First-principles data

PET-OMAD-S (machine-learned potential) predicts that HfRu2TiO8 [Cmmm] has a GH of 95.32 GPa, a Young's modulus (Voigt–Reuss–Hill average) of 251.6 GPa, a ν (Hill average) of 0.320, a speed of sound (longitudinal, polycrystalline) of 7.152 km/s, a shear sound speed (polycrystalline) of 3.680 km/s and an elastic Debye temperature θD of 552.7 K. SevenNet-0 (machine-learned potential) predicts that AgZn2GaS4 [I-42m] has a GH of 23.63 GPa, a Young's modulus (Voigt–Reuss–Hill average) of 63.08 GPa, an elastic modulus C11 of 86.32 GPa, an elastic modulus C12 of 54.64 GPa, an elastic modulus C13 of 52.97 GPa and an elastic modulus C33 of 78.99 GPa. PET-MAD-S 1.6 (machine-learned potential) predicts that LuGeTe [P4/nmm] has a GH of 42.87 GPa, a Young's modulus (Voigt–Reuss–Hill average) of 103.1 GPa, an elastic modulus C11 of 124.3 GPa, an elastic modulus C12 of 31.30 GPa, an elastic modulus C13 of 36.73 GPa and an elastic modulus C33 of 74.42 GPa. GGA-PBEsol predicts that Sc2PbSnO6 [R-3] has a GH of 58.99 GPa, a Young's modulus (Voigt–Reuss–Hill average) of 154.2 GPa, an elastic modulus C11 of 241.2 GPa, an elastic modulus C12 of 112.4 GPa and an elastic modulus C13 of 71.78 GPa. PET-MAD-S 1.6 (machine-learned potential) gives LaYTl2Te4 [P2/m] a GH of 17.30 GPa, a Young's modulus (Voigt–Reuss–Hill average) of 43.17 GPa, a frequency of the highest optical mode at Γ in the computed cell of 152.7 cm-1, a ν (Hill average) of 0.248, a speed of sound (longitudinal, polycrystalline) of 2.822 km/s and a shear sound speed (polycrystalline) of 1.634 km/s. SevenNet-0+D3(BJ) (machine-learned potential) gives LuScS2F2 [Imma] a GH of 44.21 GPa, a Young's modulus (Voigt–Reuss–Hill average) of 118.1 GPa, a frequency of the highest optical mode at Γ in the computed cell of 403.8 cm-1, an enthalpy of mixing ΔH_mix from the P4/nmm end members ScSF and LuSF of -3.130 meV per atom, a ν (Hill average) of 0.336 and a speed of sound (longitudinal, polycrystalline) of 5.363 km/s. LDA predicts that NbRuAs [F-43m] has a GH of 73.27 GPa, a Young's modulus (Voigt–Reuss–Hill average) of 197.1 GPa, an elastic modulus C11 of 290.9 GPa, an elastic modulus C12 of 172.8 GPa and an elastic modulus C44 of 84.66 GPa. EAM (force field) predicts that TiPdPtAu [I-4m2] has a GH of 33.48 GPa, a Young's modulus (Voigt–Reuss–Hill average) of 94.32 GPa, an elastic modulus C11 of 192.7 GPa, an elastic modulus C12 of 148.1 GPa, an elastic modulus C13 of 169.5 GPa and an elastic modulus C33 of 210.1 GPa. MACE-MPA-0 (machine-learned potential) predicts that ZrIr2In [P4/mmm] has a GH of 77.97 GPa, a Young's modulus (Voigt–Reuss–Hill average) of 206.6 GPa, an elastic modulus C11 of 285.0 GPa, an elastic modulus C12 of 141.7 GPa, an elastic modulus C13 of 161.2 GPa and an elastic modulus C33 of 271.3 GPa. SevenNet-0 (machine-learned potential) gives Ti2NbCuAl4 [Pmmm] a GH of 24.11 GPa, a Young's modulus (Voigt–Reuss–Hill average) of 67.83 GPa, a ν (Hill average) of 0.407, a speed of sound (longitudinal, polycrystalline) of 5.682 km/s, a shear sound speed (polycrystalline) of 2.253 km/s and an elastic Debye temperature θD of 303.3 K. PET-OMat-S (machine-learned potential) predicts that Sn2Si2Ge [R3m] has a GH of 33.51 GPa, a Young's modulus (Voigt–Reuss–Hill average) of 83.11 GPa, an elastic modulus C11 of 102.0 GPa, an elastic modulus C12 of 31.42 GPa, an elastic modulus C13 of 25.26 GPa and an elastic modulus C33 of 111.8 GPa. PET-OMat-S (machine-learned potential) gives K2Pt3Se4 [Fmmm] a GH of 5.62 GPa, a Young's modulus (Voigt–Reuss–Hill average) of 15.35 GPa, a ν (Hill average) of 0.366, a speed of sound (longitudinal, polycrystalline) of 2.015 km/s, a shear sound speed (polycrystalline) of 0.927 km/s and an elastic Debye temperature θD of 102.9 K. PET-MAD-S 1.6 (machine-learned potential) predicts that SrInF5 [P-1] has a GH of 27.53 GPa, a Young's modulus (Voigt–Reuss–Hill average) of 69.99 GPa, a ν (Hill average) of 0.271, a speed of sound (longitudinal, polycrystalline) of 4.415 km/s, a shear sound speed (polycrystalline) of 2.474 km/s and an elastic Debye temperature θD of 327.5 K. PET-OMat-S (machine-learned potential) gives CaSc3N [Pm-3m] a GH of 18.31 GPa, a Young's modulus (Voigt–Reuss–Hill average) of 50.33 GPa, an elastic modulus C11 of 75.55 GPa, an elastic modulus C12 of 62.39 GPa, an elastic modulus C44 of 35.23 GPa and a ν (Hill average) of 0.374. rVV10 predicts that HfSe2Br2 [C2/m] has a GH of 14.48 GPa, a Young's modulus (Voigt–Reuss–Hill average) of 36.76 GPa, a frequency of the highest optical mode at Γ in the computed cell of 288.7 cm-1 and a ν (Hill average) of 0.269. GGA-PBEsol gives Cu6AuAl [P-6m2] a GH of 49.19 GPa, a Young's modulus (Voigt–Reuss–Hill average) of 133.9 GPa, an elastic modulus C11 of 234.4 GPa, an elastic modulus C12 of 142.5 GPa, an elastic modulus C13 of 105.3 GPa and an elastic modulus C33 of 274.0 GPa. SevenNet-l3i5 (machine-learned potential) gives SrCa2Sb2 [P-3m1] a GH of 11.40 GPa, a Young's modulus (Voigt–Reuss–Hill average) of 30.68 GPa, an elastic modulus C11 of 52.34 GPa, an elastic modulus C12 of 29.98 GPa, an elastic modulus C13 of 28.58 GPa and an elastic modulus C33 of 32.38 GPa. PET-OMAD-S (machine-learned potential) predicts that Nb2Ru2CN [Imm2] has a GH of 80.64 GPa, a Young's modulus (Voigt–Reuss–Hill average) of 216.4 GPa, a ν (Hill average) of 0.342, a speed of sound (longitudinal, polycrystalline) of 5.998 km/s, a shear sound speed (polycrystalline) of 2.940 km/s and an elastic Debye temperature θD of 426.1 K. PET-OMat-S (machine-learned potential) predicts that HfScSi [Ima2] has a GH of 63.29 GPa, a Young's modulus (Voigt–Reuss–Hill average) of 157.1 GPa, a ν (Hill average) of 0.241, a speed of sound (longitudinal, polycrystalline) of 5.067 km/s, a shear sound speed (polycrystalline) of 2.959 km/s and an elastic Debye temperature θD of 364.5 K. PET-OMat-S (machine-learned potential) gives Cu2InGaSeS3 [Cm] a GH of 28.24 GPa, a Young's modulus (Voigt–Reuss–Hill average) of 74.21 GPa, a frequency of the highest optical mode at Γ in the computed cell of 324.8 cm-1, an enthalpy of mixing ΔH_mix from the I-42m end members Cu2InGaS4 and Cu2InGaSe4 of 3.791 meV per atom, a ν (Hill average) of 0.314 and a speed of sound (longitudinal, polycrystalline) of 4.671 km/s. PET-OMat-S (machine-learned potential) gives LaIn2BiS4 [P2/m] a GH of 18.14 GPa, a Young's modulus (Voigt–Reuss–Hill average) of 47.30 GPa, a frequency of the highest optical mode at Γ in the computed cell of 243.5 cm-1, a ν (Hill average) of 0.304, a speed of sound (longitudinal, polycrystalline) of 3.515 km/s and a shear sound speed (polycrystalline) of 1.865 km/s. r²SCAN predicts that cubic HgF2 has a GH of 19.99 GPa, a Young's modulus (Voigt–Reuss–Hill average) of 56.46 GPa, an elastic modulus C11 of 158.4 GPa, an elastic modulus C12 of 80.81 GPa, an elastic modulus C44 of 12.40 GPa and a frequency of the highest optical mode at Γ in the computed cell of 375.0 cm-1. MACE-MPA-0+D3(BJ) (machine-learned potential) predicts that As2SSe2 [C2/m] has a GH of 15.33 GPa, a Young's modulus (Voigt–Reuss–Hill average) of 37.48 GPa and a ν (Hill average) of 0.222. MACE-MPA-0 (machine-learned potential) predicts that MnPd5 [Cmmm] has a GH of 52.53 GPa, a Young's modulus (Voigt–Reuss–Hill average) of 140.3 GPa, a ν (Hill average) of 0.336, a speed of sound (longitudinal, polycrystalline) of 4.482 km/s, a shear sound speed (polycrystalline) of 2.228 km/s and an elastic Debye temperature θD of 299.5 K.